Calculated properties

A Pt atom (bonded to 1 H at 1.76 Å and 9 Pt at 2.73 to 2.86 Å; bonded to the added H; 2.0 Å into the electrode from the electrode's outer plane) at interstitial H (3.8 Å into the electrode from the electrode's outer plane) in a stack of m-HfO$_{2}$(010) clad between Pt(111) electrode layers was studied in LAK ΔSCF on r2SCAN geometries (remark: atoms' shifts narrowly missed their lab check; one small model of the interface; a lower structure may be missing), where its Pt 4f core-level shift relative to the mean binding energy inside the defect-free electrode equals 0.04 eV.

The Si-vacancy pair (Si$_{\mathrm{Zn}}$–V$_{\mathrm{O}}$) in wurtzite zinc(II) oxide (μ$_{tot}$(q = +3) = 1 μB, μ$_{tot}$(q = +2) = 0 μB) was studied in DD-r2SCAN (remark: one charge is never the lowest (negative U); the pair isn't bound at some charges), where its generalized coordinate change ΔQ, charge states +3/+2 equals 4.85 amu^½ Å and its largest atomic displacement between the +3 and +2 charge states equals 0.33 Å.

Within harmonic transition-state theory on optB88-vdW//rev-vdW-DF2, the elementary step *SiI$_{4}$ → *SiI$_{3}$ + *I on the Ni/Si-terminated (010) facet of NiSi in the cell setting with b < a < c (remark: the same calculation in rev-vdW-DF2 missed its lab check on barriers; an adsorbate has partly split; it probably has a faster way to split; an earlier saddle may be higher; a reactant or product has no intact minimum) is found to have a log10 of the reverse rate constant in s⁻¹ at 300 °C, per site at unit coverages of 10.3.

A substitutional Ta impurity at the Zn site in cubic ordered Mg$_{0.25}$Zn$_{0.75}$Se (P$\bar{4}$3m) (alloy with an ordered atomic arrangement) was studied in r2SCAN (remark: the spin is unsure), where its number of unpaired electrons (q = +3) equals 0.0, its number of unpaired electrons (q = +2) equals 1, its number of unpaired electrons (q = +1) equals 2, its Ta site-projected magnetic moment inside the PAW augmentation sphere, defect charge +2 equals 0.68 μ_B and its Ta site-projected magnetic moment inside the PAW augmentation sphere, defect charge +1 equals 1.32 μ_B.

An O atom (neighbours Zn at 1.83 Å (which has 3 O), Zn at 1.89 Å (4 O), Zn at 2.00 Å (4 O); 2.74 Å from the defect) at an O vacancy (charge +1; the missing O was bonded to 2 In and 2 Zn; nearest metals Zn at 2.1 Å, In at 2.1 Å, Zn at 2.2 Å, In at 2.3 Å and Ga at 3.7 Å) in amorphous In-Ga-Zn oxide (In:Ga:Zn = 5:1:6) was studied in HSE06 on r2SCAN geometries (remark: not checked against measurements; a learned potential made the glass; the structure isn't a minimum in HSE06; it may ionize in a larger cell; this form is never the stable one in HSE06), where its Fermi contact coupling A$_{iso}$ of ¹⁷O equals -50.3 MHz, its principal ¹⁷O hyperfine coupling constant of smallest magnitude equals -44.1 MHz, its intermediate-magnitude principal value of the ¹⁷O hyperfine tensor equals -44.7 MHz and its largest-magnitude principal value of the ¹⁷O hyperfine tensor equals -62.1 MHz.

Within r2SCAN+rVV10, polar orthorhombic (Pca21) ZrO$_{2}$ with Eu on 12.5% of the cation sites and compensating vacancies on 3.12% of the O sites (fully relaxed (zero stress), one Zr$_{28}$Eu$_{4}$O$_{62}$ SQS realization, single ferroelectric domain, Voigt axes 1 ∥ long lattice vector and 3 ∥ P counted from fluorite) (remark: a more distorted form of the stress-free polar phase is lower; functionals disagree widely) is found to have a clamped-ion piezoelectric constant e33 of 0.54 C/m2 and an e33 (internal-strain contribution) of -1.63 C/m2.

Within r2SCAN, cubic vanadium monocarbide (Fm$\bar{3}$m) (stretched along [111], otherwise unconstrained) (remark: run without spin, though a magnetic state lies lower at the highest stress; past the first instability in r2SCAN) is found to have a true tensile stress at 25% strain of 80.3 GPa, a true tensile stress at 27.5% strain of 83.0 GPa, a true tensile stress at 30% strain of 84.9 GPa, a true tensile stress at 32.5% strain of 86.0 GPa, a true tensile stress at 35% strain of 86.0 GPa and a true tensile stress at 37.5% strain of 84.2 GPa.

The reaction CCTBA → CO* + C11H10Co2O5* (dissociative adsorption) on adsorbate-free Rh(111) (surface supercell of 0.99 nm²) was studied in r2SCAN+rVV10 (remark: not checked against measurements; other bonds change too; r2SCAN+rVV10's magnetism here may be an artefact), where its ΔE$_{rxn}$ from the separated reactants to the product equals -6.73 eV.

orthorhombic LuCu$_{2}$ (Imma) (single-crystalline, (101) top surface, in-plane current with I ⟂ [11$\bar{1}$], specularity parameter p = 0 at all surfaces) was studied in r2SCAN + a Boltzmann size-effect model (remark: not checked against measurements; its bulk resistivity comes from a calculation that missed its lab check), where its square-wire resistivity at 295 K and 5 nm linewidth equals 51.4 μΩ-cm, its square-wire resistivity at 295 K and 10 nm linewidth equals 36.1 μΩ-cm and its square-wire resistivity at 295 K and 20 nm linewidth equals 28.5 μΩ-cm.

An N atom (bonded to 2 C and Hf, and to Zr of the surface; one of 2 alike) of intact adsorbed HfCp(NMe2)3 on bare ($\bar{1}$11) surface of monoclinic ZrO$_{2}$ (adsorbed at a surface density of 0.75 × 10¹⁴ per cm²) was studied in HSE06 ΔSCF on r2SCAN+rVV10 geometries (remark: not checked against measurements), where its core-level N 1s binding-energy shift relative to N bonded to 2 C and Hf in gaseous HfCp(NMe2)3, a mean over 3 such atoms equals -0.01 eV.

The P-N pair (P$_{\mathrm{Si}}$–N$_{\mathrm{i}}$) in 4H-silicon carbide (lowest formation energy configuration for each q) was studied in HSE06 (remark: the pair may not be bound; not checked against measurements), where its (+1/+2) level relative to the valence band maximum equals 0.13 eV, its dε(+2/+1)/dP, referenced to the VBM equals 3 meV/GPa and its pressure coefficient of E$_{C}$ − ε(+2/+1) equals -1 meV/GPa.

the second transition state in the aqueous cleavage of the Si-H bond of SiH(SiH3)F-H (a cluster model of silicon) by water (3 further explicit waters, in pure water, associative path; at this point: Si-H breaks and H transfer) was studied in B3LYP-D4/C-PCM, where its interatomic distance r(Si-H) for the bond to the departing group equals 1.767 Å and its imaginary-mode frequency ν$_{i}$ (magnitude) equals 930 1/cm.

Within r2SCAN, sulfur-doped In$_{2}$O$_{3}$ (Ia-3) with [S_O] = 1.9×10²¹ cm⁻³ (4.17% of that sublattice) (periodic dopants in the neutral charge state, lattice vectors of the r2SCAN-relaxed undoped host, spin-orbit effects omitted) (remark: the same calculation in HSE06 missed its lab check; other states lie between the host-like edges) is found to have a calculated dopant-induced band-gap change ΔE$_{g}$ between host-derived band edges of 0.165 eV.

the reaction Al(CH3CH(CH2)CH3)(acac)* → Al(CH3CH(CH2)CH3)* + acac* on Al/Cu-terminated η2-CuAl(001) (axes b < c < a) (acac: acetylacetonate) was studied in rev-vdW-DF2 (remark: this method missed its lab check), where its E$_{a}$ from the adsorbed reactant equals 1.75 eV.

Within HSE06, N on O's site next to N on O's site in hexagonal La2O3 (P-3m1) (charge +1, spin 1/2, on the O site with 6 La at a mean 2.73 Å and the O site with 4 La at a mean 2.39 Å, about Cs symmetry, nucleus: La with 6 O at 2.33 to 2.73 Å and 1 N at 2.91 Å, 2.91 Å from the atom with the most spin, mean of 2 alike) (remark: this charge is never the stable one; the isotropic part lacks core polarization) is found to have a ¹³⁹La Fermi contact hyperfine coupling of -1.43 MHz and an anisotropic HF constant b of ¹³⁹La (defined by A∥ = a + 2b) of 2.52 MHz.

gaseous Ru(allyl)Br (name: (allyl)bromoruthenium) was studied in G0W0@ωB97X-D3(BJ)//ωB97X-D3(BJ) (remark: not checked against measurements), where its binding energy of occupied level 19, counted from the highest, with levels of like energy grouped equals 19.6 eV, its binding energy of occupied level 20, counted from the highest, with levels of like energy grouped equals 22.4 eV, its binding energy of occupied level 21, counted from the highest, with levels of like energy grouped equals 22.6 eV and its binding energy of occupied level 22, counted from the highest, with levels of like energy grouped equals 26.1 eV.